Within vdW-DF-C09, monoclinic scandium tantalate (Pc) (under 3 GPa pressure) (remark: doubtful) is found to have a hole mass (harmonic mean over directions) of 2.427 m_e.